DFT results

hydroxylated α-Al2O3(0001), with 15.3 bridging OH per nm², reaction O-H* + Nb(OEt)5 → O-Nb(OEt)4* + EtOH (first ligand exchange), 1.37 nm² cell by r²SCAN+rVV10 => length of the new niobium–oxygen bond in the reaction product 1.86 Å